{"formula": "orthorhombic Mg₂AgF₅", "sg": "#63", "case": "O(F) defect (site 3 of 3), 1 out of 30", "xc": "GGA-PBEsol", "substitutional energy [eV]": 2.8}
{"formula": "tetragonal TiRu₃Al₂", "sg": "#123", "xc": "r2SCAN meta-GGA", "E_form [eV atom⁻¹]": -0.8}
{"formula": "trigonal NbW₃Mo₂C₃", "sg": "#156", "case": "neutral Vac(W) defect (site 3 of 3), cell size N_atoms = 36", "xc": "r2SCAN meta-GGA", "mean radial displacement of the defect's first coordination shell (positive outward) [Å]": -0.062, "maximum displacement of a host atom from its unrelaxed position [Å]": 0.072}
{"formula": "MgLaAgIn", "sg": "F-43m", "case": "(110) surface, 5.1 Å film", "xc": "optB86b-vdW", "near-Fermi-level density of states (DOS, window half-width ≈ 0.2 eV) [states/eV per atom]": 1.092}